Calculated properties

We ran HSE06 on an Au1 In1 Zr1(11-20) slab (P6$_3$/mmc) (9.6 Å thick film) (remark: doubtful: it includes the strain energy of another functional's geometry) and found that its specific surface energy is 1.2 J m-2.
When the (001) surface of Pt3AgCu8 (C2/m) (19.2 Å film) is calculated with PBEsol (remark: doubtful: the cells may differ in a second way, such as a distortion that only some of them made, so their differences needn't come from the stated change), the specific surface energy is 1.8 J m-2.
We ran SCAN on the (100) facet of NbAs$_2$ (niobium diarsenide) (C2/m) (4.1 Å thick film) (remark: doubtful: it includes the strain energy of another functional's geometry) and found that its specific surface energy is 1.2 J m-2.
When an Al7 Ti3(110) slab (C2/m) (7.5 Å thick film) is calculated with PBEsol, the specific surface energy is 1.9 J m-2.